According to rigid-ion Morse (force field), Zr3SnO8 (space group No. 148) (remark: doubtful: the cell and its end members may not have kept one structure) has an energy of mixing ΔE_mix (reference states: SnO2 and ZrO2, both in space group Pa-3) of -12.08 meV/atom.